Simulation summary

- VPtSe3Te in Cm: r²SCAN+D3(BJ) volume per atom 22.2 Å³ per atom
- Sc2FeRu3C2P2 in Cm, -1.6% biaxial strain in the (100) plane: PBEsol+DMFT highest long-lived on-site d-electron moment in the paramagnetic (PM) phase 0.179 Bohr magnetons, largest equal-time local magnetic moment of any d shell 1.706 Bohr magnetons, quasiparticle mass renormalisation 1.150
- Pb2Sn2TeSSe2 in Cm: HSE06 (remark: doubtful: it includes the strain energy of another functional's geometry) formation energy per atom -0.43 eV per atom
- NiCu4Al2 in R-3m, +1.6% uniaxial strain along [11-20]: HSE06 calculated VBM–CBM gap 0.00 eV
- CsMnFeO6 in P-31m: PET-OMat-S (machine-learned potential) (remark: not the ground state) bulk elastic modulus 41 GPa
- Pb3Cd3S2Se4 in P-3m1: OFR2 volume per atom 24.5 Å³ per atom
- Ta4ReS10 in Cm, at the lattice parameters of Ta4ReSe10: PBEsol calculated VBM–CBM gap 0.00 eV
- Zn3Al2Se6 in R3: PBEsol effective mass of electrons 0.14 m_0
- Ag4Sn in C2/m: HSE06 bulk elastic modulus 83 GPa
- Sc2Ag2Cu2InSn in P-4m2: r2SCAN DOS within ~0.2 eV of EF 0.224 states/eV per atom, modulus of rigidity (Hill average) 34.19 GPa, Young's modulus (Voigt–Reuss–Hill average) 92.27 GPa, second-order elastic constant C11 169.2 GPa, second-order elastic constant C12 43.18 GPa, second-order elastic constant C13 92.16 GPa
- PuAl3 in R-3m, +3.6% uniaxial deformation along [11-20]: PBEsol (remark: not the ground state) DOS within ~0.4 eV of EF 1.668 states/eV per atom, spin polarization around the Fermi energy 71.90 %, max. atomic spin moment ms 4.807 Bohr magnetons, ΔE vs. the undeformed cell 7.515 meV atom⁻¹, uniaxial stress (+ tensile, − compressive) 3.337 GPa
- paramontroseite vanadium(IV) oxide, -1% uniaxial deformation along [001]: r2SCAN longest O–neighbour distance in the first coordination sphere 2.084 angstrom, strain averaged over the two transverse directions 0.368 %
- MgCdMo2O8 in P2: r2SCAN ρ_calc 5.384 g cm⁻³, average nearest-neighbor distance ⟨dNN⟩ 1.873 angstrom, unit-cell parameter a 4.859 angstrom, cell length b 5.817 angstrom, lattice parameter c 4.982 angstrom, conventional unit cell angle β 90.52 deg
- Mn3Co3Ni2 in Immm: PBEsol volume per atom 10.9 Å³ per atom
- PbBeZn2S4 in P3m1, on the lattice of PbBeZn2Se4: GLLB-SC harmonic mean of the directional hole effective masses 0.587 m_0
- dolomite (CaMgC2O6), +1.6% uniaxial deformation along [11-20]: optB88-vdW calculated VBM–CBM gap 5.16 eV
- 1T-vanadium(IV) selenide: HSEsol max. atomic spin moment ms 1.400 Bohr magnetons
- MgCo2Sn in P4/mmm: PBEsol+DMFT highest long-lived on-site d-electron moment in the paramagnetic (PM) phase 0.235 Bohr magnetons, largest equal-time local magnetic moment of any d shell 1.334 Bohr magnetons, quasiparticle mass renormalisation 1.637
- α-SrSiO3 in C2/c: r2SCAN (remark: doubtful) harmonic mean of the directional hole effective masses 4.255 m_0
- CaMgO4 in R-3, P-1 chemical order, 50% hetero-pairs: PBEsol formation energy per atom -1.88 eV per atom
- In2Al3AsP4 in R3m: r2SCAN volume per atom 23.0 Å³ per atom
- CsGaCdCl6 in P312: MACE-MPA-0 (machine-learned potential) bulk elastic modulus 15 GPa
- U3Si2C2 in I4/mmm: LDA DOS within ~0.2 eV of EF 1.748 states/eV per atom, spin polarization around the Fermi energy 47.70 %, max. atomic spin moment ms 0.862 Bohr magnetons
- Cs2KHfOF5 in I4mm: PBEsol lowest zone-centre optic mode frequency (negative when imaginary) -28.47 cm⁻¹